When the (101) surface of ScZn12 (space group I4/mmm) (ending in half a plane of Zn over Zn and 4 Zn and, on the other side, ending in half a plane of Zn over ScZn4) is calculated with r2SCAN, the average surface energy is 1.07 J m-2 and the average tensile surface stress (τ11 + τ22)/2 is 1.1 N/m.
When the (001) face of Ge7Si25 (space group P1) (top layer Ge3Si, then GeSi3, from the bulk band edges) is calculated with HSE06, the valence band maximum below the vacuum level is 5.10 eV.